Simulation summary

Al2 Cu1 Sc3 (101) surface [#123], 6.1 Å slab; vdW-DF3-opt2; density of states within about 0.2 eV of the Fermi level: 0.908 states/eV per atom
In1 Sc1 Zr1, film with its surfaces parallel to the (100) planes, ≈8 Å thick, In → Pb substitution at the outermost In sites; PBEsol (remark: doubtful); density of states within about 0.2 eV of the Fermi level: 1.136 states/eV per atom